Computed values

r²SCAN run on Y2RhPt (space group Fm-3m), (111) surface plane finished: surface energy per unit area = 1.37 J m-2